First-principles data

formula	system	theory	remark	reaction energy (from the separated reactants to the adsorbed products) [eV]
bare W(110)	reaction Hf(NEtMe)4 → C12H31HfN4* + H* (by C-H scission; Hf(NEtMe)4 = tetrakis(ethylmethylamido)hafnium) at a full inhibitor layer of trimethoxy(propyl)silane (bound by Si(nPr)(OMe)3 → SiC5H13O2* + CH2O* + ½ H2; 2.0 per nm²), 1.48 nm² cell	optB88-vdW//r2SCAN+rVV10	not checked against measurements; a product has no bond to the surface, and might desorb; the inhibitors move aside, over an unknown barrier	-0.15